DFT results

Crystal & Symmetry & System & Method & Remark & Result & experiment \\
\hline
Sc2InN3 & I4/mmm & - & MACE-MPA-0 (machine-learned potential) & - & volume 12.0 Å³ per atom & - \\
WSiGe & Pmmn & (010) surface, 16.0 Å film & r2SCAN & doubtful: it includes the strain energy of another functional's geometry & surface energy 2.08 J/m² & - \\
InTe & R3m & sheet, 2 layers & PBEsol+D3(BJ) & - & ionization energy 5.03 eV & - \\
cubic titanium(IV) carbide & - & - & AM05 & - & density of states within about 0.2 eV of the Fermi level 0.154 states/eV per atom; mean Fermi velocity 5.573 10⁵ m/s & - \\
AuTlSe2 & I-4m2 & (100) surface, 9.1 Å film & r2SCAN & doubtful: the cells may differ in a second way, such as a distortion that only some of them made, so their differences needn't come from the stated change & work function 4.71 eV & - \\
cubic LiNa3I4 & P-43m, cubic & - & PBE+D3(BJ) & - & calculated widest gap near the Fermi level 3.682 eV; calculated gap between filled and empty levels 3.682 eV & - \\
rhombohedral Ni3Ti3O8 & R-3m, rhombohedral & - & PBEsol & - & formation energy -2.10 eV per atom & - \\
(101)-oriented CuAl2-type FeZr2 surface & - & thickness t = 8.3 Å & LDA & - & density of states within about 0.2 eV of the Fermi level 1.282 states/eV per atom & - \\
trigonal NbSi7C8 & P3m1, trigonal & gallium atom occupying a silicon lattice site (site 6 of 7), dopant: Ga, 14.3% & SCAN & - & density of states within about 0.4 eV of the Fermi level 0.145 states/eV per atom & - \\
(11-20)-oriented trigonal GaCu2ScO4 surface & P-3m1, trigonal & thickness t = 6.2 Å & HSE06 & - & ionization energy 5.13 eV & - \\
(11-20)-oriented trigonal GaInNAs surface & P3m1, trigonal & thickness t = 7.5 Å & PBE & - & calculated smallest direct gap 0.620 eV & - \\
GaAs (gallium monoarsenide) & - & (110) surface plane, thickness t = 6.0 Å & PET-OMAD-S (machine-learned potential) & - & surface energy 0.66 J/m² & surface energy 0.86 J/m² (zinc-blende, (110) face) \\
(11-20)-oriented rhombohedral ZrHgS3 surface & R-3c, rhombohedral & thickness t = 9.9 Å & PBEsol & - & electron affinity 5.13 eV & - \\
(100)-oriented rutile vanadium(IV) oxide surface & P42/mnm, tetragonal & thickness t = 11.3 Å & RPBE & - & work function 5.54 eV & VO2 (P21/c): work function 4.81 eV \\
Pd & - & (10-10) film, about 9 Å thick & r2SCAN & - & density of states within about 0.2 eV of the Fermi level 1.591 states/eV per atom & - \\
orthorhombic Ge2NBr & Pmn21, orthorhombic & two-dimensional structure, 1L & optB88-vdW & - & calculated smallest direct gap 1.305 eV & - \\